First-principles data

compound & space group & system & functional & remark & result \\
\hline
Au₂In₃ intermetallic & P3̄m1 & - & SevenNet-0 (machine-learned potential) & - & ΔHf -0.20 eV/atom \\
NaAcPo₂ & R3̄m & (101̄0) slab, 8.3 Å thick layer & r2SCAN & - & EA 3.00 eV \\
thortveitite (scandium disilicate) & - & Pb-for-Sc substitution, substituted fraction x = 1/6 & r2SCAN & - & ΔE_sub 7.68 eV \\
CsFeGaF6 & P312 & neutral Ga interstitial, 27-atom cell & HSE06 & - & theoretical HOMO-LUMO energy gap ΔEHL 0.000 eV; total spin moment per cell 13 Bohr magnetons; max. atomic spin moment ms 3.746 Bohr magnetons \\
Hf₅In₃ intermetallic & P6₃/mcm & neutral Hf monovacancy (8-fold site), In-rich limit, 32-atom supercell & r2SCAN & - & E_form 1.72 eV \\
tungsten aluminum oxide WAlO₄ & Cmmm & B-for-O substitution (next to 1 Al and 2 W), x_B = 25% & PBEsol+U & - & N(E) within ~0.4 eV of EF 0.211 states/eV per atom \\
titanium palladium indium antimonide Ti₂Pd₂InSb & Fdd2 & neutral Ti monovacancy, 24-atom supercell & N12 & doubtful & total spin moment per cell 0.448 Bohr magnetons; max. atomic spin moment ms 0.043 Bohr magnetons \\
Ba₆Pt₂Au intermetallic & P3̄1m & - & r²SCAN+rVV10+SOC & - & N(E) within ~0.2 eV of EF 0.625 states/eV per atom \\